wurtzite GaN, Ru substituting for Ga (Ru_Ga), charge +2, spin 1/2, about Cs symmetry, nucleus: Ru with 4 N at 1.88 to 1.93 Å, part of the defect and with the most spin
functional: DD-PBE0 on HSE06 geometries
remark: not checked against measurements
quadrupole coupling eQVzz/h of ¹⁰¹Ru: 169 MHz